Calculated properties

Task: estimate the r2SCAN+rVV10 result for RhCd7Zn8Sn16Sb32 (#81).
Answer: shear modulus 18 GPa and Young's modulus 47 GPa

Task: estimate the r2SCAN+rVV10 result for Li4Ba3Si8 (C2/m).
Answer: elongation of the Wulff polyhedron 1.02, equilibrium morphology flatness 1.254, dominant facet family's share of the equilibrium crystal shape (ECS) area 32 %, average surface energy of the equilibrium crystal shape 0.77 J m-2, E_form (5 nm NP) -0.262 eV atom⁻¹ and sphericity of the Wulff shape 0.91

Task: estimate the HSE result for MgAlON (#160).
Answer: calculated min. direct gap 4.52 eV

Task: estimate the the study of adsorption in HSE06+D4 (starting from r2SCAN's structures) result for GeSiS4(110) (#23) (slab: large).
Answer: energy of adsorption of CO from the D4-corrected HSE06 hybrid functional -0.10 eV

Task: estimate the r2SCAN+rVV10 result for Mg2CdZnS4 (#121).
Answer: atomic volume 22.2 A^3/atom

Task: estimate the G₀W₀@r2SCAN (with r2SCAN's spin-orbit coupling added) result for Sr2ZnWO6 (P21/c).
Answer: minimum vertical band gap from one-shot GW with spin-orbit coupling 5.01 eV and calculated G₀W₀+SOC gap difference Eg(direct) − Eg(fundamental) 0.10 eV

Q: What does r2SCAN+rVV10 give for YZr4N4(001) (#87)?
A: The WF is 2.54 eV.

Q: What does r²SCAN give for Zr8C4O3 (#166)?
A: The shear modulus is 118 GPa and the Young's modulus is 294 GPa.

Q: What does r²SCAN give for Ti2Ta2C3 (#12)?
A: The formation enthalpy is -0.85 eV atom⁻¹.

Q: What does r²SCAN give for Ti6Cr7 (#166)?
A: The formation enthalpy is 0.14 eV atom⁻¹.

Task: estimate the r2SCANh result for Sn3GeO5 (#4).
Answer: calculated band gap Eg 2.40 eV

Task: estimate the r²SCAN result for MgIr2B2 (#70).
Answer: shear modulus 56 GPa and Young's modulus 152 GPa

Task: estimate the r2SCAN+rVV10 result for the (110) surface of B2 ScZn (Pm-3m).
Answer: surface formation energy 1.63 J m-2

Task: estimate the r2SCAN, with faces that a learned potential relaxed and DFT didn't result for ScHf3N (Pmn21).
Answer: E_form of a 5 nm particle from MLFF-relaxed slabs not re-relaxed in DFT -0.503 eV atom⁻¹

Q: What does r2SCAN+rVV10 give for BaGa2Sb2(301) (#62)?
A: The surface formation energy is 0.74 J m-2.

Q: What does r²SCAN give for the point defect H_{i} in c-Zr3N4 (remark: in a cell of 28 atoms)?
A: The ΔV on adding one H atom is 7.8 Å³.